Calculations on trigonal SrAl2Ge2O8 (P-3, no. 147) (at a temperature of 300 K) with r²SCAN yield an upper cut-off frequency enclosing 50% of the integrated spectral thermal conductivity κ(ω) for 100 nm grains of 78 cm^-1 and an upper cut-off frequency enclosing 90% of the integrated spectral thermal conductivity κ(ω) for 100 nm grains of 252 cm^-1.

Calculations on Li2AlO(BO3) (P21/c) (at 600 K) with r²SCAN yield an upper cut-off frequency enclosing 50% of the integrated spectral thermal conductivity κ(ω) for 100 nm grains of 84 cm^-1 and an upper cut-off frequency enclosing 90% of the integrated spectral thermal conductivity κ(ω) for 100 nm grains of 249 cm^-1.

Calculations on tetragonal Mn11Pd21 (P4/mmm, no. 123) (at a temperature of 600 K) with r²SCAN yield an upper cut-off frequency enclosing 50% of the integrated spectral thermal conductivity κ(ω) for 100 nm grains of 65 cm^-1 and an upper cut-off frequency enclosing 90% of the integrated spectral thermal conductivity κ(ω) for 100 nm grains of 142 cm^-1.

With r²SCAN, we obtain for tetragonal HfP2S6 (P42/m, no. 84) (at a temperature of 300 K) an upper cut-off frequency enclosing 50% of the integrated spectral thermal conductivity κ(ω) for 100 nm grains of 38 cm^-1 and an upper cut-off frequency enclosing 90% of the integrated spectral thermal conductivity κ(ω) for 100 nm grains of 194 cm^-1.